Simulation summary

According to r2SCAN+rVV10, the (411) surface of calcium magnesium fluoride (Ca3Mg5F16) (P2/c) has a surface energy of 0.74 J/m².
According to r2SCAN+rVV10, a (310)-oriented Al4As2S3 surface (Cmc2_1) (remark: perhaps lowered by a distortion) has a surface energy of 0.72 J/m².
At the r²SCAN level, a (001)-oriented intermetallic V6Cu7Al surface (C2/m) shows a surface energy of 1.71 J/m².
According to r²SCAN, the (01-12) surface of gallium aluminum oxide (GaAlO3) (R3c) has a surface energy of 1.75 J/m².
According to r²SCAN, a (100)-oriented AsB2P surface (Pna2_1) has a surface energy of 1.41 J/m².
At the r²SCAN level, the (001) surface of Sr3La8Al16Th5O48 (I-42m) shows a surface energy of 1.46 J/m².
According to r²SCAN, a (11-20)-oriented intermetallic Zr3WRe5 surface (R-3) has a surface energy of 2.88 J/m².
At the r²SCAN level, a (01-12)-oriented Ge2Li12S5 surface (R-3m) shows a surface energy of 0.61 J/m².
At the r²SCAN level, the (02-21) surface of lithium tin selenide (LiSn4Se8) (R-3m) shows a surface energy of 0.31 J/m².
According to r²SCAN, the (110) surface of barium silver oxide (Ba2Ag2O5) (P4_2/m) has a surface energy of 0.56 J/m².
According to r²SCAN, the (061) surface of CsBa2AgHg2Te2Se2F2 (Cm) (remark: perhaps lowered by a distortion) has a surface energy of 0.34 J/m².
At the r²SCAN level, the (111) surface of titanium tungsten silicide (Ti2WSi6) (C222) shows a surface energy of 2.11 J/m².
At the r²SCAN level, the (0001) surface of tungsten nickel phosphide (W2NiP4) (R-3m) (no spin) shows a surface energy of 1.37 J/m².
According to r²SCAN, the (211) surface of nickel silicide (Ni12Si) (Im-3) has a surface energy of 2.32 J/m².
At the r²SCAN level, a (103)-oriented intermetallic Ta2NbRe2 surface (I4/mmm) shows a surface energy of 3.44 J/m².
According to r²SCAN, the (011) surface of gallium vanadium oxide (GaVO4) (Cmcm) has a surface energy of 0.60 J/m².